hexagonal Sn$_{2}$CrHf$_{6}$ in P$\bar{6}$2m by MACE-MPA-0 (machine-learned potential) => bulk modulus K 103 GPa
tetragonal NiPt$_{2}$Y in P4/mmm by GGA-PBEsol => bulk modulus K 177 GPa
In3Ga3AsN5 in Pm by PET-MAD-S 1.6 (machine-learned potential) => bulk modulus K 120 GPa
tetragonal MnTiCaP$_{2}$ in I$\bar{4}$m2 by PET-OMat-S (machine-learned potential) (remark: doubtful: it relaxed to a cell whose proportions differ from the given one's by over 8%) => bulk modulus K 61 GPa
tetragonal CdMgLi$_{2}$P$_{2}$ in P$\bar{4}$m2 by GGA-PBEsol => bulk modulus K 58 GPa
rhombohedral TlYSe$_{2}$ in R$\bar{3}$m by r²SCAN => bulk modulus K 43 GPa
orthorhombic NaYBaTe$_{3}$ in Cmcm by PET-OMAD-S (machine-learned potential) => bulk modulus K 32 GPa
TaNbCo2 in P21/m by MACE-MPA-0 (machine-learned potential) => bulk modulus K 214 GPa
orthorhombic CdHg$_{2}$O$_{3}$ in Cmc2$_{1}$ by GGA-PBEsol => bulk modulus K 86 GPa
orthorhombic ordered Hf$_{0.5}$Zr$_{0.5}$O$_{2}$ in Cmmm by r²SCAN => bulk modulus K 224 GPa
antiperovskite SnSr$_{3}$O in Pm$\bar{3}$m by optB86b-vdW => bulk modulus K 49 GPa
cubic SnNiAg in F$\bar{4}$3m by PET-OMat-S (machine-learned potential) => bulk modulus K 94 GPa
orthorhombic Ni$_{7}$Rh$_{2}$ in Fmmm by SevenNet-l3i5 (machine-learned potential) => bulk modulus K 223 GPa
orthorhombic Re$_{4}$V$_{3}$Si in Pmmm by MACE-MPA-0 (machine-learned potential) => bulk modulus K 319 GPa
O in Cmcm, started as P-1 by optB88-vdW => bulk modulus K 20 GPa [experiment: O2 (solid): bulk modulus = 3.6 GPa (7 K)]
tetragonal Al$_{5}$Ti$_{4}$Rh in P4/mmm by HSE => bulk modulus K 132 GPa